Computed values

According to r2SCAN+rVV10, an isolated P adatom on graphene (remark: functionals disagree on its spin) has a nearest-neighbor C distance at the lowest-energy site of 3.52 Å, an adsorption height at the most stable site, measured from the clean surface's topmost atom of 3.41 Å, a QTAIM (Bader) charge at the minimum-energy site of 0.01 e and a magnitude of the adatom's Hirshfeld magnetic moment (spin only) at the lowest-energy site of 2.89 μ_B.